PET-OMat-S (machine-learned potential) run on CaMg2S3 (Immm), neutral Mg vacancy, 30-atom cell, from the pure elements finished: formation energy = 5.24 eV
r2SCAN run on Zn6SeTe5 (Cm), neutral Te vacancy (site 5 of 5), 36-atom cell finished: calculated max. energy gap near E_F = 1.528 eV, calculated energy gap between occupied and unoccupied states = 1.528 eV